DFT results

| compound | space group | method | G-modulus [GPa] | Young's modulus [GPa] |
|---|---|---|---|---|
| Nd₆Fe₂Ga | Immm | r2SCAN | 19 | 50 |
| Hf₂ZrTaFe₈ | P3m1 | r2SCAN | 93 | 232 |
| Ru₂IrO₆ | P4₂/mnm | r2SCAN | 110 | 290 |
| FeNbTe | F-43m | r2SCAN | 51 | 135 |
| Cu4Ti3S6 | P21/m | r2SCAN | 38 | 100 |
| 4H-SrMnO₃ | - | r2SCAN+U | 82 | 205 |
| Ti₃NbFe₈Sn₄ | Pm3̄m | r2SCAN | 80 | 202 |
| Th₂COTe | Cccm | r2SCAN+rVV10 | 40 | 103 |
| half-Heusler MnNiSb | F4̄3m | r2SCAN | 57 | 145 |
| ZnGeSb₂ | P2₁/m | r2SCAN+rVV10 | 30 | 75 |
| Ba₃Tc₂O₇ | I4/mmm | r2SCAN | 71 | 181 |
| Ni4Pd13Sn3 | Pmm2 | r2SCAN | 56 | 153 |
| Pd₅Te | P6₃22 | PBEsol | 29 | 81 |
| CoN₂ | Pa3̄ | PBEsol | 143 | 366 |
| Sr₂MnCrAsO₃ | P4/nmm | r2SCAN | 61 | 149 |
| Mg₂Ni₆Ga₅ | Pm3̄ | r2SCAN | 62 | 161 |
| PrCu₃ScTc₃O₁₂ | R3̄ | r2SCAN+U+rVV10 | 101 | 264 |
| CuCdO₂ | P2₁/m | r2SCAN+U | 26 | 69 |
| Co3Rh | P63/mmc | r2SCAN | 83 | 222 |
| Cd₂PCl | P4̄m2 | r2SCAN+rVV10 | 14 | 37 |
| NiAl₃O₄(OH)₄ | P1̄ | r2SCAN | 66 | 170 |
| BeB₂O₄ | P1̄ | r2SCAN | 167 | 414 |
| Mn2CuBe7Al2 | R-3m | PBEsol | 126 | 292 |
| rhombohedral BiFeO₃ | - | r2SCAN+U+rVV10 | 50 | 132 |
| YFeGeH | P4/nmm | PBEsol | 69 | 170 |
| Ca₂CuSnGeAs | R3m | r2SCAN | 40 | 99 |
| Na₂Sn₃S₄ | R3̄m | r2SCAN+rVV10 | 20 | 53 |
| CsInO₂ | R3̄m | r2SCAN | 46 | 118 |
| MnBe4Al | F-43m | r2SCAN | 132 | 291 |
| Nb₅Se₄ | I4/m | r2SCAN | 54 | 141 |
| La₃Mg₄Sb₅O₂₁ | C2 | r2SCAN+U | 93 | 233 |
| MgCo₂Be₈Si | I4̄2d | r2SCAN | 160 | 353 |